crystal  symmetry  functional  position of the strongest infrared absorption band [cm⁻¹]  I_IR of the strongest band [km/mol]  total infrared absorption intensity [km/mol]  highest infrared-active longitudinal optical mode frequency [cm⁻¹]
BaC2S2O6F6  C2/c  r2SCAN+rVV10 and r2SCAN  1195  1071  6320  1337
AgMg2InTe4  I-42m  r2SCAN+rVV10 and r2SCAN  246  597  1459  281
Pb2SmAl3O8  Pn-3m  r²SCAN  336  4530  9698  945
BaSb2O6  P-31m  r²SCAN  503  1897  5345  681
Rb3CuO2  P21/c  r²SCAN  619  423  1439  658
ZnWF6  R-3  r2SCAN+U and HSE06  506  1064  2340  638
Ga5CuTe8  C2  r2SCAN+rVV10 and r2SCAN  172  284  2004  234
Nd2MgTiO6  P21/c  r²SCAN  362  1297  10755  685
WZrSrO6  P-31c  r²SCAN  415  3612  10167  731
Zn2SrO3  Immm  r²SCAN  188  942  3576  647
V2ScAgO7  C2  r²SCAN  707  3302  13906  971
MgInAlS4  I-4  r²SCAN  336  888  2724  486
CrMgLa2O6  C2/m  r2SCAN+U and HSE06  347  1345  10620  740
V2MnO6  C2/c  r2SCAN+U and HSE06  666  4612  9677  1014
Cr3AlMg2S8  R-3m  r2SCAN and HSE06  306  1391  5682  438
CaBiVO5  Pbca  r²SCAN  708  951  7509  949